Simulation summary

According to r2SCAN+rVV10, the band of the umbrella of CH3 bonded to O (3 modes per cell) at the reacting site after the step O-H* + Hf(OMe)4 → O-Hf(OMe)3* + MeOH on hydroxylated m-HfO2(-111) with 2.3 terminal and 2.3 bridging OH groups per nm² (1.3 nm² supercell) (remark: such values missed their lab check in r2SCAN+rVV10; the product may have lower forms) has a harmonic wavenumber of the lowest mode in the band of 1454 cm⁻¹ and a harmonic wave number of the uppermost mode in the band of 1473 cm⁻¹. At the optB88-vdW//rev-vdW-DF2 level, Rh(Me-amd)(CO)2 adsorbed on Rh(111) precovered with 23.5 B per nm² (1.57 nm² cell, Me-amd: N,N'-dimethylacetamidinate) (remark: the same calculation in rev-vdW-DF2 missed its lab check on clean surfaces; the surface itself rearranges; an adsorbed state may be short-lived; the layer has a lower arrangement that the search missed; the search may have missed a lower arrangement of the layer; it binds differently on the clean surface) shows a shift in adsorption energy vs. the clean surface (positive if weaker) of 0.83 eV. According to transition-state theory on rev-vdW-DF2//r2SCAN+rVV10, the ligand transfer F* + HCl → Cl* + HF, which hands Cl to a top Li atom (originally bonded to 5 F) on (100) facet of LiF (surface unit cell of 1.18 nm²) (remark: r2SCAN+rVV10 missed its lab check on barriers; a lower path may exist) has a log10 of the rate of passing over the activation barrier in s⁻¹ per available site, gas reactant at 1 Torr, 150 °C of -4.1, a log10 of the rate of passing over the activation barrier in s⁻¹ per available site, gas reactant at 1 Torr, 250 °C of -2.7, a log10 of the rate of passing over the activation barrier in s⁻¹ per available site, gas reactant at 1 Torr, 350 °C of -1.8, a log10 of the surface reaction rate constant in s⁻¹ at 150 °C, from the adsorbed state of 2.6, a log10 of the surface reaction rate constant in s⁻¹ at 250 °C, from the adsorbed state of 4.4 and a log10 of the surface reaction rate constant in s⁻¹ at 350 °C, from the adsorbed state of 5.7. According to rev-vdW-DF2, Al(C2H5)3Cl on Al-terminated θ-CuAl2(001) has a Bader charge on the adsorbate (net) of -0.94 e, a Δφ on adsorption at 1.46 nm² per adsorbate of 0.28 eV and a largest harmonic frequency of the adsorbed species of 2994 cm⁻¹. At the HSE06 on r2SCAN geometries level, an O atom (bonded to 1 In and 2 Zn; to 1 In and 3 Zn without the defect; 3.76 Å from the defect) at interstitial H (charge -1; as H on metal; nearest metals Zn at 1.6 Å, Zn at 1.8 Å, Zn at 2.3 Å, Zn at 3.1 Å and In at 3.3 Å) in amorphous InZnO_x (In/Zn = 1/2) (remark: such values missed their lab check; a learned potential made the glass; usually not the lowest form at this charge; includes a lasting rearrangement of the glass) shows an oxygen-17 quadrupolar coupling C_Q of 5.72 MHz. According to binary-encounter-Bethe (BEB) theory on Hartree-Fock orbitals with an ωB97M-V threshold, gaseous PCl2(OSiMe3) (name: dichloro(trimethylsiloxy)phosphine) (remark: not checked against measurements) has a total electron ionization cross section at 70 eV of 21.4 Å², a total electron ionization cross section at 100 eV of 20.8 Å², a total electron ionization cross section at 200 eV of 16.3 Å², a total electron ionization cross section at 500 eV of 9.50 Å² and a total electron ionization cross section at 1000 eV of 5.73 Å². According to r2SCAN+rVV10//rev-vdW-DF2, SiH3I adsorbed on Si-terminated ZrSi2(021) (axes c < a < b) (remark: the same calculation in rev-vdW-DF2 missed its lab check) has a binding energy to the surface (negative if bound) of -0.57 eV and an energy of formation from SiH4(g), HI(g) and H2(g) of -1.26 eV. According to RPBE//rev-vdW-DF2, SiH3SiH2* → SiH3* + SiH2* on Si-terminated Mo3Si(110) (remark: an adsorbate has partly split) has an activation energy from the adsorbed reactant of 0.42 eV.